DFT results

Formula	Symmetry	Method	ΔEf [eV atom⁻¹]
monoclinic Rb3GdBr2Cl4	C2	r²SCAN+rVV10	-2.29